Simulation summary

single adsorbed Ru atom on Ru(0001) surface-alloyed with Ag to 25% of the top layer by DFT (PBEsol) (remark: the added element's arrangement is assumed) => distance to the nearest Ru atom (at its lowest site) 2.35 Å, height above the clean surface's outermost atom (at its lowest site) 1.24 Å, Bader charge (at its lowest site) -0.04 e, magnitude of its Hirshfeld spin moment (at its lowest site) 0.00 μB
a single Mo adatom on one layer of pseudomorphic Ru on Ta(110) by DFT (PBEsol) (remark: the clean slab's structure differs between functionals; the added element's arrangement is assumed) => distance to the nearest Ru atom (at the easiest hop's saddle) 2.33 Å, height above the clean surface's outermost atom (at the easiest hop's saddle) 0.46 Å, Bader charge (at the easiest hop's saddle) 0.29 e, magnitude of its Hirshfeld spin moment (at the easiest hop's saddle) 0.00 μB